Simulation summary

Pb2Sn2SeS2Te [Amm2]; r2SCAN+rVV10 (remark: doubtful: the cell and its end members may not have kept one structure); energy of mixing from Pb2Sn2S3Te and Pb2Sn2Se3Te in the Amm2 structure: 3.932 meV/atom